First-principles data

monoclinic (P21/c) Hf0.5Zr0.5O2 with Ca on 9.38% of the cation sites and compensating vacancies on 4.69% of the O sites, stress-free, one quasi-random Zr15Hf14Ca3O61 cell / r2SCAN+rVV10 / average AIM (Bader) charge of Ca: 1.58 e / average AIM (Bader) charge of Hf: 2.71 e / average AIM (Bader) charge of Zr: 2.67 e / average AIM (Bader) charge of O: -1.36 e
amorphous InGaZnO_x (In/Ga/Zn molar ratio 2/2/1), O atom (neighbours Ga at 1.88 Å (which has 4 O), In at 2.08 Å (4 O), In at 2.15 Å (6 O), In at 2.40 Å (6 O)), quenched, defect-free, sample ID 3, 1 eV broadening applied, energy calibrant: measured ZnO peak / r2SCAN with half a core hole (remark: not checked against measurements; a learned potential made the glass) / oxygen K-edge photoabsorption cross section at peak 1 of 2: 0.90 Mb / cross section at the 2nd of 2 maxima in the O K-edge NEXAFS: 1.45 Mb
amorphous SiO2 surface with OH at an areal density of 4.1 nm⁻², C atom (in a molecule with no bond to the surface; bonded to H and 2 C; one of 5 alike) of intact adsorbed aniline, surface coverage 0.69 nm⁻² / r2SCAN on r2SCAN+rVV10 geometries (remark: one small patch, and a learned potential made the glass; the surface is metastable, as it has a lower form) / Bader effective charge of carbon in the ground state: 0.05 e / final-state Bader charge of C, including the core-hole charge: -1.24 e / increase in the adsorbate's Bader electron population with the core hole (an overestimate of the charge transfer): 0.07 / spread of the C 1s initial-state shifts across like atoms (highest minus lowest): 0.22 eV
amorphous InGaZnO_x (In/Ga/Zn molar ratio 2/1/3), In atom (bonded to 6 O; 2.81 Å from the defect) at interstitial H (charge +1; as a hydroxyl; nearest metals Zn at 2.4 Å, Zn at 2.4 Å, In at 2.7 Å, In at 2.8 Å and In at 2.8 Å) / r2SCAN (remark: such values missed their lab check, which had only other elements; a learned potential made the glass) / ¹¹⁵In quadrupolar coupling constant C_Q: -347 MHz / asymmetry η_Q of the quadrupole coupling tensor: 0.26
the gas-phase reaction SnMe(NMe2)3 → SnHMe(NMe2)2 + MeN=CH2 / ωB97M(2)//PBE0-D3(BJ) (remark: not checked against measurements) / one-step activation enthalpy at 298 K: 240.6 kJ mol⁻¹
Mg-substituted wurtzite Al0.67Sc0.33N, 12.5% on cation sites, with 4.17% of N sites vacant to compensate, zero external stress, random alloy modelled by one Al26Sc16Mg6N46 SQS / HSE06 / κ_⊥ (static, perpendicular to c, fixed strain): 9.56 / ε_zz (static, z ∥ c) at constant strain: 14.58
low-density a-InGaZnO4 model with ρ = 4.75 g·cm⁻³, In atom (neighbours O at 2.06, 2.12, 2.14 and 2.16 Å; nearest metal Zn at 2.89 Å; 1.74 Å from the defect) with the most spin in its sphere at an O vacancy (charge +1; the missing O was bonded to 1 In, 1 Ga and 1 Zn; nearest metals In at 1.7 Å, Zn at 1.9 Å, Ga at 2.7 Å, Zn at 2.9 Å and Zn at 3.6 Å) / r2SCAN (remark: not checked against measurements; a learned potential made the glass; this method's Ga and In couplings were 30 to 70% too small in two measured radicals; the isotropic part lacks core polarization; this form is never the stable one in HSE06) / ¹¹⁵In hyperfine tensor average (A_xx + A_yy + A_zz)/3: 2117 MHz / weakest principal hyperfine coupling to the indium-115 nucleus: 2038 MHz / intermediate-magnitude principal value of the ¹¹⁵In hyperfine tensor: 2046 MHz / principal value of A(¹¹⁵In) with the largest magnitude: 2269 MHz
zinc-blende Ge0.5Si0.5, silicon-site phosphorus, ordered structure, +1 charge state, defect concentration 1×10²⁰ cm⁻³, 300 K, RTA, electron-phonon scattering neglected / PBEsol (partly with r2SCAN force constants) + T-matrix and Boltzmann transport (remark: the same calculation in r2SCAN missed its lab check on dopants that give free carriers; the real, disordered material conducts heat much less well) / 50% accumulation frequency of the lattice thermal conductivity: 1.8 THz / phonon MFP at 50% thermal conductivity accumulation: 920 nm
normally bonded Si-Si pair near the interface between SiO2 and the (001) face of Si0.5Ge0.5 constrained to the Si in-plane lattice parameter, 1.6 Å into the Si0.5Ge0.5 from interface 1, total charge +1, reaction: Si-H-Si → Si-Si + H on a nearby anion / r2SCAN + harmonic transition-state theory (remark: one path at one site in one model; only H's modes are counted; no tunnelling; not checked against measurements) / k_H/k_D for the forward reaction at 125 °C: 2.2 / k_H/k_D for the forward reaction at 400 °C: 1.7
Ge–H cleavage reaction of GeH3-H with OH⁻ in water, 3 extra explicit H2O, [etchant] = 1 M, associative pathway / DLPNO-CCSD(T)/CBS//B3LYP-D4 plus ωB97M-V/SMD solvation (remark: this method missed its lab check; in ωB97M-V/SMD it lies below a neighboring minimum, so is no barrier from that side) / G(TS1) − G(separated reactants) for Ge–O formation at 25 °C: 111.2 kJ mol⁻¹
Re on Mo's site in free-standing monolayer MoS2 (2H) under 2% biaxial compression / HSE06 (remark: such sites, shapes and spins missed their lab check) / M_tot (spin only, q = -1): 0.0 μ_B / minimum Re–S distance for defect charge -1: 2.32 angstrom / Bader net charge on rhenium in charge state -1: 0.97 e
wurtzite GaN with Gd on 25% of the cation sites, stress-free, one quasi-random Ga36Gd12N48 cell, lowest unconstrained path found for polarization reversal in 48 formula units / PBEsol (remark: not checked against measurements) / polarization reversal barrier: 82.6 meV per formula unit
diamond-cubic germanium, hydrogen in an interstitial position paired with substitutional tin, N↑ − N↓ equivalent to 0 μB at q = +1 and 1 μB at q = 0, higher-lying local minimum at q = +1 / HSE06 (remark: one charge is never the lowest (negative U); the pair isn't bound at some charges; one charge would lose its carrier to a band) / (+/0) donor level above the valence band: -0.09 eV / (+/0) donor level below the conduction band: 0.89 eV
clean Mo(110), reaction [C6H5N]H* + MoCl5 → [C6H5N]MoCl4* + HCl at a full inhibitor layer of aniline (bound by aniline → C6H6N* + ½ H2; 2.6 per nm²), 1.54 nm² surface unit cell / optB88-vdW//r2SCAN+rVV10 (remark: not checked against measurements) / E_TS relative to the separated reactants: -0.61 eV / ΔE, separated reactants → adsorbed products: -1.38 eV / ΔE_rxn (separated reactants → separated products): -0.74 eV
amorphous In2O3, In atom (bonded to 6 O; 3.65 Å from the defect) at an O vacancy holding two H (charge 0; as two H on metals; the missing O was bonded to 4 In; nearest metals In at 1.8 Å, In at 2.4 Å, In at 2.5 Å, In at 3.1 Å and In at 3.7 Å) / LAK on r2SCAN geometries (remark: such values missed their lab check, which had only other elements; a learned potential made the glass) / ¹¹⁵In quadrupolar coupling constant C_Q: 268 MHz
N on O's site in amorphous In-Zn oxide (In:Zn = 1:5), mean over 3 sites with 2 In + 2 Zn around the replaced O / HSE06 (remark: a learned potential made the glass; not checked against measurements, and a related check on crystals missed; a single hole may be bound too weakly) / effective electron correlation energy (U): -0.19 eV